r2SCAN+rVV10 predicts that Cs2BiSb (P21/c) has a calculated band gap of 0.57 eV.
Boltzmann equation in PET-MAD, on a structure that the potential relaxed and DFT didn't predicts that CdAs (Pbca, no. 61) (temperature: 300) has a share of the lattice thermal conductivity that is tunnelling between modes at 300 K by the Boltzmann equation in a learned potential of 9.05 %, a share of the heat-carrying phonons' scattering that is by four-phonon collisions at 300 K by the Boltzmann equation in a learned potential of 12.0 %, a free path beyond which half of the heat is carried at 300 K by the Boltzmann equation in a learned potential of 40.1 nm, a lattice thermal conductivity along a at 300 K by the Boltzmann equation in a learned potential of 1.27 W/(m K), a lattice thermal conductivity along b at 300 K by the Boltzmann equation in a learned potential of 1.39 W/(m K) and a lattice thermal conductivity along c at 300 K by the Boltzmann equation in a learned potential of 1.59 W/(m K).
Boltzmann equation in PET-MAD, on a structure that the potential relaxed and DFT didn't predicts that AgMgAuO4 (C2/c, no. 15) (temperature: 300) has a mean lattice thermal conductivity at 300 K by the Boltzmann equation in a learned potential of 3.55 W/(m K), a lattice thermal conductivity in its best direction at 300 K by the Boltzmann equation in a learned potential of 4.62 W/(m K), a lattice thermal conductivity in its worst direction at 300 K by the Boltzmann equation in a learned potential of 2.72 W/(m K), a ratio of the best direction's lattice thermal conductivity to the worst's at 300 K by the Boltzmann equation in a learned potential of 1.70, a mean lattice thermal conductivity with one isotope of each element at 300 K by the Boltzmann equation in a learned potential of 3.57 W/(m K) and a mean width of the phonons, as a share of their frequency, at 300 K by the Boltzmann equation in a learned potential of 3.54 %.
DFT (r2SCAN) predicts that Sc3GeSe2 (Immm, no. 71) has a mean ε2 of the transitions between bands from 800 to 2500 nm of 4.1, a mean absorption of a small sphere in water from 700 to 1350 nm of 9.4 μm² per μm³ and a mean absorption of a small sphere in water from 400 to 700 nm of 15.0 μm² per μm³.
isotropic Eliashberg theory in r2SCAN gives SrCa3Al3Si5 (P3m1) a superconducting temperature by isotropic Eliashberg theory of 6.3 K.
DFT (r2SCAN) predicts that L12 Fe3Pd (Pm-3m, no. 221) has a calculated band gap of 0.00 eV.
r2SCAN with the gap of HSE06, with independent particles predicts that SrTiN2 (P4/nmm, no. 129) has a film's extinction coefficient k at 532 nm of 0.33 and a film's refractive index n at 532 nm of 2.74.
Boltzmann equation in PET-MAD, on a structure that the potential relaxed and DFT didn't predicts that Zn2GeAsTe2I (Pm, no. 6) (temperature: 300) has a mean lattice thermal conductivity at 300 K by the Boltzmann equation in a learned potential of 4.27 W/(m K), a lattice thermal conductivity in its best direction at 300 K by the Boltzmann equation in a learned potential of 5.92 W/(m K), a lattice thermal conductivity in its worst direction at 300 K by the Boltzmann equation in a learned potential of 3.38 W/(m K), a ratio of the best direction's lattice thermal conductivity to the worst's at 300 K by the Boltzmann equation in a learned potential of 1.75, a mean lattice thermal conductivity with one isotope of each element at 300 K by the Boltzmann equation in a learned potential of 4.37 W/(m K) and a mean width of the phonons, as a share of their frequency, at 300 K by the Boltzmann equation in a learned potential of 1.00 %.
DFT (r2SCAN) gives LaMoBO6 (P21, no. 4) a calculated band gap of 4.04 eV.
DD-r2SCANH with spin-orbit coupling gives SrBe(CN2)2 (Pnma, no. 62) an excess of the least direct gap over the band gap by DD-r2SCANH of 0.11 eV.
DFT (r2SCAN) gives BeCdSn2P4 (I-4) an energy of formation of -0.21 eV/atom.
r2SCAN+U, with HSE06's ε∞ gives NaFePO4 (Pnma) a static permittivity of 10.5.
DFT (r2SCAN) predicts that YSc6Se8 (Immm, no. 71) has a contrast of the reflectance between polarisations at 633 nm of 1 points, a mean ε2 of the transitions between bands from 800 to 2500 nm of 4.4, a mean absorption of a small sphere in water from 700 to 1350 nm of 29.5 μm² per μm³ and a mean absorption of a small sphere in water from 400 to 700 nm of 10.4 μm² per μm³.
DFT (r2SCAN) gives YTa3O6 (P6322) a density of 9.53 g/cm³, an energy above competing phases of 48 meV/atom and a cohesive energy of 7.47 eV/atom.
hybrid DFT (HSE06) gives La2Zr2O5S2 (I4/mmm, no. 139) a calculated band gap of 3.27 eV.
r2SCAN+rVV10 gives the (011) surface of Rb2TeS2 (Cmc21) a surface energy of 0.34 J/m2.